DFT results

Task: estimate the r2SCAN result for RbScS2O8 in P-3m1.
Answer: per-atom electron population of the occupied Rb(4p) states 6.0, rubidium 4p band centre (filled states only, valence band top at zero) -7.89 eV, per-atom electron population of the occupied Sc(3d) states 1.2, scandium 3d band centre (filled states only, valence band top at zero) -4.12 eV, per-atom electron population of the occupied S(3p) states 1.2 and sulfur 3p band centre (filled states only, valence band top at zero) -6.05 eV

Q: What does r2SCAN give for Mg8Pt2Cu in C2/m?
A: The per-atom electron population of the occupied Pt(5d) states is 9.5, the DOS-weighted average of E − E_F over occupied Pt 5d states is -3.41 eV, the per-atom electron population of the occupied Cu(3d) states is 9.9 and the DOS-weighted average of E − E_F over occupied Cu 3d states is -3.14 eV.

Task: estimate the r2SCAN+rVV10 result for SnSrS3 in R-3.
Answer: per-atom electron population of the occupied Sn(5s) states 1.2, tin 5s band centre (filled states only, valence band top at zero) -7.48 eV, per-atom electron population of the occupied Sn(5p) states 2.0, per-atom electron population of the occupied S(3p) states 4.9 and sulfur 3p band centre (filled states only, valence band top at zero) -1.50 eV

Q: What does r2SCAN give for W2BiAgO8 in I-4?
A: The per-atom electron population of the occupied W(5d) states is 3.1, the tungsten 5d band centre (filled states only, valence band top at zero) is -4.82 eV, the per-atom electron population of the occupied O(2p) states is 4.8 and the oxygen 2p band centre (filled states only, valence band top at zero) is -3.36 eV.

Q: What does r2SCAN give for Ga10Pb3GeO20 in C2/m?
A: The per-atom electron population of the occupied Ga(4p) states is 0.8, the gallium 4p band centre (filled states only, valence band top at zero) is -3.52 eV, the per-atom electron population of the occupied Ge(4s) states is 0.6, the germanium 4s band centre (filled states only, valence band top at zero) is -7.46 eV, the per-atom electron population of the occupied Ge(4p) states is 0.9 and the germanium 4p band centre (filled states only, valence band top at zero) is -4.25 eV.

Task: estimate the r2SCAN result for Pt4MgY in F-43m.
Answer: per-atom electron population of the occupied Y(4d) states 2.2, DOS-weighted average of E − E_F over occupied Y 4d states -3.06 eV, per-atom electron population of the occupied Pt(5d) states 9.0 and DOS-weighted average of E − E_F over occupied Pt 5d states -3.53 eV

Q: What does r2SCAN give for CuPt2Si4 in Cc?
A: The per-atom electron population of the occupied Pt(5d) states is 8.9, the DOS-weighted average of E − E_F over occupied Pt 5d states is -4.85 eV, the per-atom electron population of the occupied Cu(3d) states is 9.7, the DOS-weighted average of E − E_F over occupied Cu 3d states is -3.81 eV, the per-atom electron population of the occupied Si(3p) states is 2.7 and the DOS-weighted average of E − E_F over occupied Si 3p states is -4.08 eV.

Task: estimate the r2SCAN+rVV10 result for CaAgLiBr4 in Imma.
Answer: per-atom electron population of the occupied Ag(4d) states 9.9, silver 4d band centre (filled states only, valence band top at zero) -1.77 eV, per-atom electron population of the occupied Br(4p) states 5.7 and bromine 4p band centre (filled states only, valence band top at zero) -1.94 eV

Task: estimate the r2SCAN+rVV10 result for CsK2SbS4 in I-42m.
Answer: per-atom electron population of the occupied Sb(5p) states 2.5, per-atom electron population of the occupied S(3p) states 4.9 and sulfur 3p band centre (filled states only, valence band top at zero) -1.00 eV

Task: estimate the r2SCAN result for GaCs3O3 in C2/m.
Answer: per-atom electron population of the occupied Cs(5p) states 5.9, cesium 5p band centre (filled states only, valence band top at zero) -7.89 eV, per-atom electron population of the occupied Ga(4s) states 0.6, gallium 4s band centre (filled states only, valence band top at zero) -5.23 eV, per-atom electron population of the occupied Ga(4p) states 0.8 and gallium 4p band centre (filled states only, valence band top at zero) -2.15 eV

Task: estimate the r2SCAN result for GaZn2AgO4 in I-42m.
Answer: per-atom electron population of the occupied Ga(4p) states 0.8, gallium 4p band centre (filled states only, valence band top at zero) -4.50 eV, per-atom electron population of the occupied O(2p) states 5.2 and oxygen 2p band centre (filled states only, valence band top at zero) -3.41 eV

Q: What does r2SCAN give for Ga2NiHo in Cmcm?
A: The per-atom electron population of the occupied Ho(5d) states is 2.2, the DOS-weighted average of E − E_F over occupied Ho 5d states is -2.57 eV, the per-atom electron population of the occupied Ni(3d) states is 8.8, the DOS-weighted average of E − E_F over occupied Ni 3d states is -1.99 eV, the per-atom electron population of the occupied Ga(4s) states is 1.1 and the DOS-weighted average of E − E_F over occupied Ga 4s states is -6.68 eV.

Q: What does r2SCAN give for Y3Rh8Zn in R3m?
A: The per-atom electron population of the occupied Y(4d) states is 2.0, the DOS-weighted average of E − E_F over occupied Y 4d states is -2.55 eV, the per-atom electron population of the occupied Rh(4d) states is 8.3, the DOS-weighted average of E − E_F over occupied Rh 4d states is -2.54 eV, the per-atom electron population of the occupied Zn(3d) states is 10 and the DOS-weighted average of E − E_F over occupied Zn 3d states is -7.26 eV.

Task: estimate the r2SCAN result for Sn2Ga3NiLa3 in P-62m.
Answer: per-atom electron population of the occupied La(5d) states 2.2, DOS-weighted average of E − E_F over occupied La 5d states -2.21 eV, per-atom electron population of the occupied La(4f) states 0.2, DOS-weighted average of E − E_F over occupied La 4f states -1.61 eV, per-atom electron population of the occupied Ni(3d) states 8.8 and DOS-weighted average of E − E_F over occupied Ni 3d states -1.96 eV

Task: estimate the r2SCAN+rVV10 result for Bi2Tl in P6/mmm.
Answer: per-atom electron population of the occupied Tl(6s) states 1.8, DOS-weighted average of E − E_F over occupied Tl 6s states -5.86 eV, per-atom electron population of the occupied Tl(6p) states 1.4, per-atom electron population of the occupied Bi(6s) states 1.9, DOS-weighted average of E − E_F over occupied Bi 6s states -10.89 eV and per-atom electron population of the occupied Bi(6p) states 3.0

Task: estimate the r2SCAN result for Ga2Au4Ag in C2/m.
Answer: per-atom electron population of the occupied Ag(4d) states 9.9, DOS-weighted average of E − E_F over occupied Ag 4d states -4.54 eV, per-atom electron population of the occupied Au(5d) states 9.7, DOS-weighted average of E − E_F over occupied Au 5d states -4.69 eV, per-atom electron population of the occupied Ga(4s) states 1.3 and DOS-weighted average of E − E_F over occupied Ga 4s states -6.83 eV

Task: estimate the r2SCAN result for CaCs2H4 in I4/mmm.
Answer: per-atom electron population of the occupied Cs(5p) states 6.0, cesium 5p band centre (filled states only, valence band top at zero) -7.84 eV, per-atom electron population of the occupied H(1s) states 1.6 and hydrogen 1s band centre (filled states only, valence band top at zero) -0.76 eV

Q: What does r2SCAN give for ThP4O12 in P-1?
A: The per-atom electron population of the occupied O(2p) states is 4.9 and the oxygen 2p band centre (filled states only, valence band top at zero) is -2.76 eV.

Task: estimate the r2SCAN result for In2TiHf in P4/mmm.
Answer: per-atom electron population of the occupied Hf(5d) states 3.2, DOS-weighted average of E − E_F over occupied Hf 5d states -1.96 eV, per-atom electron population of the occupied Ti(3d) states 2.9, DOS-weighted average of E − E_F over occupied Ti 3d states -1.40 eV, per-atom electron population of the occupied In(5s) states 1.0 and DOS-weighted average of E − E_F over occupied In 5s states -6.44 eV

Q: What does r2SCAN give for ZnV3N in Cmcm?
A: The per-atom electron population of the occupied V(3d) states is 3.9, the DOS-weighted average of E − E_F over occupied V 3d states is -2.01 eV, the per-atom electron population of the occupied Zn(3d) states is 9.9, the DOS-weighted average of E − E_F over occupied Zn 3d states is -7.42 eV, the per-atom electron population of the occupied N(2p) states is 4.1 and the DOS-weighted average of E − E_F over occupied N 2p states is -6.27 eV.

Q: What does r2SCAN give for IrRh2Se6 in C2/m?
A: The per-atom electron population of the occupied Rh(4d) states is 8.0, the DOS-weighted average of E − E_F over occupied Rh 4d states is -3.06 eV, the per-atom electron population of the occupied Ir(5d) states is 7.7, the DOS-weighted average of E − E_F over occupied Ir 5d states is -3.74 eV, the per-atom electron population of the occupied Se(4p) states is 4.2 and the DOS-weighted average of E − E_F over occupied Se 4p states is -4.28 eV.

Q: What does r2SCAN give for Cs2Tl3Sb in C2/c?
A: The per-atom electron population of the occupied Cs(5p) states is 5.9, the DOS-weighted average of E − E_F over occupied Cs 5p states is -10.01 eV, the per-atom electron population of the occupied Tl(6s) states is 1.6, the DOS-weighted average of E − E_F over occupied Tl 6s states is -5.69 eV, the per-atom electron population of the occupied Tl(6p) states is 1.7 and the per-atom electron population of the occupied Sb(5s) states is 1.7.

Q: What does r2SCAN+rVV10 give for PaHgTl2I6 in R3?
A: The per-atom electron population of the occupied Tl(6s) states is 2.0, the thallium 6s band centre (filled states only, valence band top at zero) is -4.98 eV, the per-atom electron population of the occupied Tl(6p) states is 1.0, the per-atom electron population of the occupied Hg(5d) states is 10, the mercury 5d band centre (filled states only, valence band top at zero) is -5.40 eV and the per-atom electron population of the occupied Pa(6d) states is 2.4.

Q: What does r2SCAN+rVV10 give for C22H32MnN12O10 in P-1?
A: The per-atom electron population of the occupied N(2p) states is 3.1, the nitrogen 2p band centre (filled states only, valence band top at zero) is -5.52 eV, the per-atom electron population of the occupied H(1s) states is 0.5 and the hydrogen 1s band centre (filled states only, valence band top at zero) is -7.39 eV.

Q: What does r2SCAN give for Cu5P in Cmmm?
A: The per-atom electron population of the occupied Cu(3d) states is 9.7, the DOS-weighted average of E − E_F over occupied Cu 3d states is -3.18 eV, the per-atom electron population of the occupied P(3p) states is 4.1 and the DOS-weighted average of E − E_F over occupied P 3p states is -4.76 eV.

Task: estimate the r2SCAN result for AlAuFe2 in P4mm.
Answer: per-atom electron population of the occupied Fe(3d) states 6.8, DOS-weighted average of E − E_F over occupied Fe 3d states -2.60 eV, per-atom electron population of the occupied Au(5d) states 9.6, DOS-weighted average of E − E_F over occupied Au 5d states -5.71 eV, per-atom electron population of the occupied Al(3p) states 2.5 and DOS-weighted average of E − E_F over occupied Al 3p states -4.42 eV

Task: estimate the r2SCAN+rVV10 result for Sn3AsSCl in P21/m.
Answer: per-atom electron population of the occupied Sn(5s) states 1.8, DOS-weighted average of E − E_F over occupied Sn 5s states -6.71 eV, per-atom electron population of the occupied Sn(5p) states 1.8, per-atom electron population of the occupied As(4s) states 1.6, DOS-weighted average of E − E_F over occupied As 4s states -11.34 eV and per-atom electron population of the occupied As(4p) states 3.7

Q: What does r2SCAN give for UCs4O5 in I4/m?
A: The per-atom electron population of the occupied Cs(5p) states is 5.9, the cesium 5p band centre (filled states only, valence band top at zero) is -7.91 eV, the per-atom electron population of the occupied U(6d) states is 1.8, the uranium 6d band centre (filled states only, valence band top at zero) is -2.58 eV, the per-atom electron population of the occupied U(5f) states is 2.5 and the uranium 5f band centre (filled states only, valence band top at zero) is -1.51 eV.

Task: estimate the r2SCAN+rVV10 result for Ca6Sb3O2 in I4/mmm.
Answer: per-atom electron population of the occupied Sb(5s) states 1.8, DOS-weighted average of E − E_F over occupied Sb 5s states -8.01 eV, per-atom electron population of the occupied Sb(5p) states 4.8, DOS-weighted average of E − E_F over occupied Sb 5p states -0.97 eV, per-atom electron population of the occupied O(2p) states 5.4 and DOS-weighted average of E − E_F over occupied O 2p states -2.88 eV

Task: estimate the r2SCAN result for Sn3GaIn4Ba2 in P-4m2.
Answer: per-atom electron population of the occupied Sn(5p) states 2.9 and DOS-weighted average of E − E_F over occupied Sn 5p states -3.00 eV

Task: estimate the r2SCAN result for Ba5In2Ga in Pbam.
Answer: per-atom electron population of the occupied Ba(5p) states 6.0, DOS-weighted average of E − E_F over occupied Ba 5p states -14.24 eV, per-atom electron population of the occupied In(5s) states 1.7, DOS-weighted average of E − E_F over occupied In 5s states -4.88 eV, per-atom electron population of the occupied In(5p) states 3.0 and DOS-weighted average of E − E_F over occupied In 5p states -0.81 eV

Q: What does r2SCAN give for PbBa2F8 in Cm?
A: The per-atom electron population of the occupied F(2p) states is 5.7 and the fluorine 2p band centre (filled states only, valence band top at zero) is -1.39 eV.